First-principles data

Crystal, Case, Functional, Energy in RPBE above the lower structure in its try's report [meV per atom]
Fe2P-type Pt₂Ge, compare: structure, RPBE against the same structure relaxed again, 56
NaCl-type ScS, compare: structure, RPBE against the same structure relaxed again, 19